compound & space group & case & theory & S–O bond length at the defect [Å] \\
\hline
wurtzite zinc(II) oxide & P6$_{3}$mc & copper–sulfur defect pair (Cu$_{\mathrm{Zn}}$–S$_{\mathrm{O}}$), charge +2, C1 symmetry & RPBE at r²SCAN's lattice & 1.691 \\
bixbyite indium(III) oxide & - & sulfur substituting for oxygen (S$_{\mathrm{O}}$), charge +2, C1 symmetry & RPBE at r²SCAN's lattice & 1.700 \\